| Crystal | Symmetry | Method | Result |
|---|---|---|---|
| monoclinic BaCeCrN4 | P21/m | DFT-r2SCAN | field gradient Vzz (Cr) -4.10 ×10²¹ V/m²; field gradient's asymmetry (Cr) 0.06; quadrupole coupling size (Cr) 14.9 MHz; highest NQR line (Cr) 7.45 MHz |
| rhombohedral Ca3Pt7Cu2 | R-3m | DFT-r2SCAN | field gradient Vzz (Cu) -5.10 ×10²¹ V/m²; field gradient's asymmetry (Cu) 0.00; quadrupole coupling size (Cu) 27.1 MHz; highest NQR line (Cu) 13.6 MHz |